DFT results

With PBEsol, we obtain for randomly distributed Al_Rh substitutional defects in Rh in Fm-3m, no. 225 (defect-to-lattice-site ratio 5.8:100) a typical spacing from one aluminum atom to the closest other aluminum atom of 3.44 angstrom, a typical separation of Al from its nearest Rh neighbour of 2.64 angstrom and a typical spacing from one rhodium atom to the closest other rhodium atom of 2.65 angstrom.

With PBEsol, we obtain for randomly distributed Al vacancies in Au-Al compound AuAl in P21/m, no. 11 (6.0 defects per 100 lattice sites, i.e. 12% of the Al sublattice) (remark: the perfect host distorts too; a cell changed shape, which a film might not allow) a typical spacing from one aluminum atom to the closest other aluminum atom of 2.89 angstrom, a typical separation of Al from its nearest Au neighbour of 2.55 angstrom and a typical spacing from one gold atom to the closest other gold atom of 2.90 angstrom.

With PBEsol, we obtain for antisite mixing between the sublattices of Sc-Al compound ScAl in Pm-3m, no. 221 (LRO parameter 0.75, ordered = 1, random = 0) a typical spacing from one aluminum atom to the closest other aluminum atom of 2.83 angstrom, a typical separation of Al from its nearest Sc neighbour of 2.86 angstrom and a typical spacing from one scandium atom to the closest other scandium atom of 3.06 angstrom.

Calculations on randomly distributed Mo_Al substitutional defects in Mo-Al compound Mo3Al in Pm-3n, no. 223 (3.1 defects per 100 lattice sites, i.e. 12% of the Al sublattice) with PBEsol yield a typical spacing from one aluminum atom to the closest other aluminum atom of 4.24 angstrom, a typical separation of Al from its nearest Mo neighbour of 2.74 angstrom and a typical spacing from one molybdenum atom to the closest other molybdenum atom of 2.46 angstrom.

With PBEsol, we obtain for TiAl in the amorphous state (quenched from the melt) (remark: a learned potential made the glass) a typical nearest-neighbor distance r_NN among Al atoms of 2.63 angstrom, a typical separation between each Al atom and its closest Ti atom of 2.66 angstrom and a typical nearest-neighbor distance r_NN among Ti atoms of 2.71 angstrom.

Calculations on randomly distributed Al_Cu substitutional defects in Cu in Fm-3m, no. 225 (defect-to-lattice-site ratio 5.8:100) with PBEsol yield a typical spacing from one aluminum atom to the closest other aluminum atom of 3.28 angstrom, a typical separation of Al from its nearest Cu neighbour of 2.51 angstrom and a typical spacing from one copper atom to the closest other copper atom of 2.51 angstrom.

Calculations on antisite mixing between the sublattices of Rh-Al compound RhAl in Pm-3m, no. 221 (LRO parameter 0.00, ordered = 1, random = 0) with PBEsol (remark: the lattice partly rebuilt itself on relaxing; a cell changed shape, which a film might not allow; not fully relaxed) yield a typical spacing from one aluminum atom to the closest other aluminum atom of 2.68 angstrom, a typical separation of Al from its nearest Rh neighbour of 2.45 angstrom and a typical spacing from one rhodium atom to the closest other rhodium atom of 2.72 angstrom.

Calculations on randomly placed Al atoms on Ti sites in Ti in P63/mmc (12.0 per 100 lattice sites) with PBEsol yield a typical spacing from one aluminum atom to the closest other aluminum atom of 2.83 angstrom, a typical separation of Al from its nearest Ti neighbour of 2.79 angstrom and a typical spacing from one titanium atom to the closest other titanium atom of 2.80 angstrom.